* Zr₂S₃Se (Cm, no. 8): GFN1-xTB (tight binding) (remark: doubtful: it relaxed to a cell whose proportions differ from the given one's by over 8%) lowest optical phonon frequency at Γ (imaginary shown as negative) 52.77 cm^-1
* PbHgSe2, sheet, -1.5% biaxial strain in its plane: r2SCAN lowest optical phonon frequency at Γ (imaginary shown as negative) 11.76 cm^-1
* Cd₂CaP₂ (P3̄m1, no. 164): PBEsol lowest optical phonon frequency at Γ (imaginary shown as negative) 76.11 cm^-1
* Mg₄SrBaP₄ (P3̄m1, no. 164): PBE lowest optical phonon frequency at Γ (imaginary shown as negative) 64.51 cm^-1
* Sn₃CdO₄ (P4mm, no. 99): rev-vdW-DF2 lowest optical phonon frequency at Γ (imaginary shown as negative) 20.42 cm^-1
* δ′-niobium nitride (P6₃/mmc, no. 194), -0.8% biaxial strain in the (0001) plane: MACE-MPA-0 (machine-learned potential) lowest optical phonon frequency at Γ (imaginary shown as negative) 190.9 cm^-1
* Al₄PSb₂As (Pmm2, no. 25): PET-MAD-S 1.6 (machine-learned potential) lowest optical phonon frequency at Γ (imaginary shown as negative) 64.54 cm^-1
* YMg₂CSb (P4/mmm, no. 123): PBEsol lowest optical phonon frequency at Γ (imaginary shown as negative) 71.10 cm^-1
* CrWO₆ (P4/mmm, no. 123): PET-OMat-S (machine-learned potential) lowest optical phonon frequency at Γ (imaginary shown as negative) -276.0 cm^-1
* lanthanum hexaboride (Pm3̄m, no. 221): LDA lowest optical phonon frequency at Γ (imaginary shown as negative) 189.5 cm^-1
* rhombohedral silver bismuth selenide (R3̄m, no. 166), +1.2% uniaxial strain along [11-20]: PBEsol lowest optical phonon frequency at Γ (imaginary shown as negative) 66.52 cm^-1
* Y2ScInN4 (I4/mmm), +2% biaxial strain in the (110) plane: PET-OMAD-S+D3(BJ) (machine-learned potential) lowest optical phonon frequency at Γ (imaginary shown as negative) 85.60 cm^-1